{"compound": "monoclinic BiSbTe2I2", "space_group": "No. 6", "method": "RPA@r²SCAN", "BiTeI–SbTeI mixing energy (P3m1 endmembers as reference) [meV/atom]": -4.480}